Simulation summary

With r2SCAN+rVV10//rev-vdW-DF2, we obtain for dissociation of adsorbed Si2H6 into 2 adsorbed SiH3 on Ru(0001) at an O precoverage of 11.8 nm⁻² (surface cell area 1.02 nm²) (remark: not checked against measurements; it may split as it lands) a ΔEr (each adsorbed species calculated separately) of -1.57 eV.

With LC-ωPBE-D3(BJ)/SMD//B3LYP-D4, we obtain for the reaction of HF with In(OH)2(H2O)–OIn(OH)2(H2O) (model compound for In2O3) that cleaves the In–O linkage in aqueous solution (explicit solvation by 3 further H2O, 1 mol dm⁻³ etchant, mechanism in which the metal first coordinates the new ligand) (remark: this method missed its lab check; includes the metal's uptake of water; the metal may hold too few waters; forms with a further bridge, which can be much lower, were left out) a free energy of the pre-reaction complex with respect to the isolated reactants at 25 °C of -60.8 kJ/mol, a G(TS1) − G(separated reactants) for In–F formation at 25 °C of -23.6 kJ/mol, a ΔG of the intermediate vs. separated reactants (bond intact, new ligand other than H2O on the metal, 25 °C) of -80.6 kJ/mol, a free energy of the second transition state (In–O bond breaking) relative to the isolated reactants at 25 °C of -26.9 kJ/mol and a Gibbs energy ΔG of the post-reactive complex relative to the reactants at infinite separation (25 °C) of -41.7 kJ/mol.

Calculations on AlMe2(OiPr) adsorbed on hydroxylated wurtzite ZnO(10-10), with 3.0 terminal OH, 3.0 bridging OH and 3.0 H2O per nm² (0.75 intact molecules per nm²) with r2SCAN+rVV10 yield a shortest bond length between an Al atom of the adsorbate and an O atom of the surface of 1.84 Å, a d_min(H···O) for O-H···O hydrogen bonds donated by the surface of 1.48 Å, a largest change in Al-O bond length on adsorption of 0.080 Å, a largest change in Al-C bond length on adsorption of 0.046 Å and a largest change in C-O bond length on adsorption of 0.010 Å.

With r2SCAN+rVV10, we obtain for the reaction [CH3O3S]* + Ru(tmm)(CO)3 → [CH3O3S]Ru(tmm)(CO)2* + CO (Ru(tmm)(CO)3 = tricarbonyl(trimethylenemethane)ruthenium) at a full inhibitor layer of methanesulfonic acid (bound by MeSO3H + NH2* → CH3SO3* + NH3; 3.4 per nm²) on amorphous Si3N4 with surface densities of 4.3 NH2 and 4.3 NH per nm² (1.16 nm² supercell) (remark: an unconfirmed saddle; one patch of a glass that a learned potential made; the slab has a lower form) a dTS(Ru–O), reacting atoms of 2.64 Å and a dTS(Ru–C), reacting atoms of 2.81 Å.

With DFT-LDA, we obtain for rutile-structured TiO2 with 2 lead substituted for titanium and 2 missing oxygen atoms per 8 formula units (lowest-energy config. found, zero-stress cell, s.g. Cm, ideal-rutile axes a ≤ b, monodomain, const. strain, 0 K) (remark: the same calculation in r2SCAN+rVV10 missed its lab check; the rutile cell is probably only metastable; the rutile cell is partly reconstructed; the cell is polar, so this may be a frozen ferroelectric's response; undoped rutile TiO2 comes out much too soft) an εr along b between E = −1 and +1 MV/cm of 60.6, a polarization change ΔP along b under a field of 1 MV/cm applied in the stiffer sense of 5.23 μC/cm², a Wst (1 MV/cm, E ∥ b, stiffer sense) of 2.60 J/cm³, an induced polarization along b at 1 MV/cm for the field polarity with the larger response of 5.32 μC/cm² and a Wst (1 MV/cm, E ∥ b, softer sense) of 2.67 J/cm³.

Calculations on gaseous MoO(NH2)2 (name: diamidooxomolybdenum) with ωB97M-V without VV10//ωB97X-D3(BJ) (remark: a ground state's spin is unsure) yield a dipole moment of 3.24 D.

With harmonic transition-state theory on RPBE//rev-vdW-DF2, we obtain for the reaction Nb(CH3)3Cl2* + Si* → Nb(CH3)3Cl* + SiCl* on Si-terminated NbSi2(10-12) (remark: the saddle has no imaginary mode on a rigid slab) a log10(kf/s⁻¹) at 200 °C, per site at unit coverages of 6.4, a log10(kf/s⁻¹) at 300 °C, per site at unit coverages of 7.5, a log10(kf/s⁻¹) at 400 °C, per site at unit coverages of 8.2 and a log10 kb (s⁻¹ per site, unit coverages) at 300 °C of -2.5.

With r2SCAN+rVV10//rev-vdW-DF2, we obtain for solid-phase ZrF4 (framework structure, space group P42/m, 8 formula units per primitive cell) (remark: the same calculation in rev-vdW-DF2 missed its lab check on differences between like compounds; melting and decomposition are ignored) a common logarithm of the equilibrium vapor pressure in Pa at 25 °C of -28.8, a common logarithm of the equilibrium vapor pressure in Pa at 400 °C of -3.9, a common logarithm of the equilibrium vapor pressure in Pa at 450 °C of -2.6, a common logarithm of the equilibrium vapor pressure in Pa at 500 °C of -1.4 and an equilibrium sublimation temperature at p = 1 Torr of 978 K.

With DFT (PBEsol), we obtain for polar o-HfO2 co-doped on the cation sublattice with Y (12.5%) and Nb (12.5%) (unstressed, one Hf24Y4Nb4O64 special quasi-random structure, single-domain, long axis labelled 1, positive 3 along the polarization relative to the fluorite parent phase) (remark: not checked against measurements) a stiffness coefficient C11 of 345 GPa, a stiffness coefficient C22 of 373 GPa, a stiffness coefficient C33 of 360 GPa, a stiffness coefficient C23 of 124 GPa, a stiffness coefficient C13 of 105 GPa and a stiffness coefficient C12 of 135 GPa.

With DFT (PBEsol), we obtain for In-substituted m-phase HfO2 (P21/c) with an In cation fraction of 6.25% and a compensating O-vacancy fraction of 1.56% (epitaxial constraint: polar phase (001), biaxial strain -2%, orientation of lowest energy for this phase, 1 SQS, Hf30In2O63) (remark: not checked against measurements) a shortest axis of the pseudocubic unit cell of 4.927 Å, a pseudocubic lattice parameter bpc, with apc ≤ bpc ≤ cpc of 5.126 Å and a longest cell edge in the pseudocubic setting of 5.359 Å.

Calculations on the reaction Rh(Cp)* → Rh(cyclo[CCHCHCHCH])* + H* on Si-terminated MnP-type RhSi(011) (axes b < a < c) with harmonic transition-state theory on rev-vdW-DF2 (remark: this method missed its lab check on barriers; the barrier may be too low, as DFT didn't follow the whole path) yield a 200 °C forward rate constant, log10(k/s⁻¹) of -4.0, a 300 °C forward rate constant, log10(k/s⁻¹) of -1.1, a 400 °C forward rate constant, log10(k/s⁻¹) of 0.9 and a log10 kb (s⁻¹ per site, unit coverages) at 300 °C of 2.2.

With rev-vdW-DF2, we obtain for the reaction SiHCl2* → SiHCl* + Cl* on Ni/Si-terminated NiSi(111) (remark: this method missed its lab check) a reaction barrier measured from the adsorbed reactant of 0.27 eV.

With DFT (r2SCAN), we obtain for antimony on the aluminum sublattice at the γus configuration for (111) slip by 1/6[11-2] in cubic Al in Fm-3m (remark: not checked against measurements) a segregation energy at the site closest to the fault plane (negative = bound) of -0.196 eV and a change in fault energy per 1% of sites, estimated for a dilute random solid solution of -11.2 mJ/m².

With RPBE//r2SCAN+rVV10, we obtain for HfCl4 adsorbed on bare Cu(110) (1.08 nm² cell) (remark: not checked against measurements) a molecular adsorption energy (negative if bound) of -0.05 eV.

Calculations on the gas-phase dissociation Mo(NtBu)(NMe2) → Mo(NtBu) + NMe2 with PBE0-D3(BJ)//ωB97X-D3(BJ) (remark: not checked against measurements; a ground state's spin is unsure) yield a bond cleavage energy at 0 K of 3.71 eV.

With r2SCAN+rVV10, we obtain for polar orthorhombic (Pca21) ZrO2 with Gd on 6.25% of the cation sites and compensating vacancies on 1.56% of the O sites ((111) film at 0% biaxial strain, one quasi-random Zr30Gd2O63 cell, uniform polarization reversal with oxygen crossing the cation planes, through Pbcm) an average relative displacement of anions and cations on polarization reversal of 0.736 Å and an effective anion charge averaged over the switching path of -2.00 e.

Calculations on the gas-phase DEA channel Nb(NH2)3 + e⁻ → Nb(NH2)2⁻ + NH2 with ωB97M-V//ωB97X-D3(BJ) (remark: not checked against measurements) yield a thermochemical threshold at 0 K of 3.45 eV.

With CCSD(T)//ωB97X-D3(BJ), we obtain for the reaction BiF4(g) → BiF3(g) + F(g) (remark: not checked against measurements) a bond cleavage energy at 0 K of 0.85 eV.

Calculations on a Zn atom (neighbours O at 1.92, 1.94, 2.01 and 2.04 Å; nearest metal Ga at 3.24 Å; 2.35 Å from the defect) at an O vacancy (charge +2; the missing O was bonded to 1 In, 1 Ga and 2 Zn; nearest metals Zn at 2.2 Å, Zn at 2.4 Å, In at 2.4 Å, Ga at 3.0 Å and In at 3.6 Å) in a-InGaZnO4 with DFT (r2SCAN) (remark: such values missed their lab check; a learned potential made the glass; includes a lasting rearrangement of the glass) yield a ⁶⁷Zn NMR quadrupolar coupling parameter C_Q of 30.9 MHz and an electric field gradient asymmetry parameter of 0.27.

Calculations on scandium-doped wurtzite GaN (50% of cation sites) (cell and ions relaxed to zero stress, single Ga24Sc24N48 SQS cell) with DFT (r2SCAN) yield an a lattice parameter of 3.383 Å and a lattice constant c of 5.136 Å.

Calculations on an F atom (bonded to Xe, and to Hf of the surface) of intact adsorbed XeF2 on hydroxylated (-111) face of monoclinic-phase HfO2 bearing 2.3 terminal and 2.3 bridging OH groups per square nanometer (at a coverage of 0.76/nm²) with r2SCAN on r2SCAN+rVV10 geometries (remark: at best metastable, as a reacted form is lower) yield a ground-state QTAIM charge of F of -0.66 e.

Calculations on a Ga vacancy with added 3 H near the interface of amorphous SiO2 on amorphous InGaZnO4 (model 2) (in the amorphous InGaZnO4, 2.4 Å away from interface 1) with TASK (remark: one site in one model; a metastable level in HSE06; the glass itself may hold the carrier; includes a wider rearrangement of the stack; the same calculation in HSE06 missed its lab check) yield an E(+2/+1) − EV, with EV of amorphous InGaZnO4 of 0.62 eV.

With harmonic transition-state theory on r2SCAN+rVV10//rev-vdW-DF2, we obtain for SiH3N(CH3)2* → N(CH3)2* + SiH3* on Si-terminated PtSi(011) (b < a < c) (remark: the same calculation in rev-vdW-DF2 missed its lab check on barriers) a 200 °C forward rate constant, log10(k/s⁻¹) of 7.8, a 300 °C forward rate constant, log10(k/s⁻¹) of 8.6, a 400 °C forward rate constant, log10(k/s⁻¹) of 9.2, a log10 kb (s⁻¹ per site, unit coverages) at 300 °C of -0.6 and a log10 γ at 300 °C, γ = reaction probability per gas-surface collision of 0.0.

Calculations on a Ga atom (neighbours O at 1.82, 1.86 and 1.93 Å; H at 1.55 Å; nearest metal Ga at 3.20 Å; 1.55 Å from the defect) at an O vacancy holding one H (charge -1; as H on metal; the missing O was bonded to 2 Ga and 1 Zn; nearest metals Zn at 1.2 Å, Ga at 1.8 Å, Ga at 2.2 Å, Zn at 3.1 Å and Zn at 3.6 Å) in amorphous In-Ga-Zn oxide (In:Ga:Zn = 1:3:2) with LAK ΔSCF on r2SCAN geometries (remark: not checked against measurements; a learned potential made the glass; metals trap two of the electrons, and in HSE06 such forms are almost never as stable as charge +1; includes a lasting rearrangement of the glass; without the cell's charged background, about 0.2 eV higher per unit of positive charge) yield a gallium 2p core-level binding energy minus its mean value in the film without defects of -0.39 eV.